Computed values

1. orthorhombic Pca2_1 Hf0.5Zr0.5O2 with La and Sc on 6.25% and 6.25% of the cation sites and compensating V_O on 3.12% of the O sites, stress-free, one quasi-random Hf14Zr14La2Sc2O62 cell, single domain, axis 1 the long one and 3 along the polarization as counted from fluorite: HSE06 hybrid DFT (remark: not checked against measurements; the polar phase is strongly distorted) piezoelectric strain constant d33 -0.8 pm/V, piezoelectric strain constant d31 0.4 pm/V, piezoelectric strain constant d32 -2.1 pm/V, piezoelectric strain constant d15 2.6 pm/V, piezoelectric strain constant d24 9.9 pm/V, thin-film piezoelectric coefficient d33,f along c, substrate-clamped -1.36 pm/V